Compound, System, Functional, Result
gaseous ZrCl4(py), name: tetrachloro(pyridine)zirconium, ωB97M-V//ωB97X-D3(BJ), C 2p character of the orbital vacated on vertical ionization 90 %; Cl 3p character of the orbital vacated on vertical ionization 8 %; RMS radius of the orbital vacated by vertical ionization 2.1 angstrom
gaseous AlCl2(dmp), name: dichloro(3-dimethylaminopropyl)aluminium, ωB97M-V//ωB97X-D3(BJ), C 2p character of the orbital vacated on vertical ionization 58 %; Cl 3p character of the orbital vacated on vertical ionization 20 %; H 1s character of the orbital vacated on vertical ionization 7 %; N 2p character of the orbital vacated on vertical ionization 4 %; RMS radius of the orbital vacated by vertical ionization 2.0 angstrom
gaseous SnH3Et, name: ethyltrihydridotin, ωB97M-V//ωB97X-D3(BJ), C 2p character of the orbital vacated on vertical ionization 52 %; H 1s character of the orbital vacated on vertical ionization 22 %; Sn 5p character of the orbital vacated on vertical ionization 22 %; RMS radius of the orbital vacated by vertical ionization 1.9 angstrom
gaseous ZnCl(hfac), name: chloro(hexafluoroacetylacetonato)zinc, ωB97M-V//ωB97X-D3(BJ), C 2p character of the orbital vacated on vertical ionization 55 %; O 2p character of the orbital vacated on vertical ionization 38 %; weight of the vertical-ionisation hole orbital outside the span of the occupied free-atom shells 4 %; RMS radius of the orbital vacated by vertical ionization 1.8 angstrom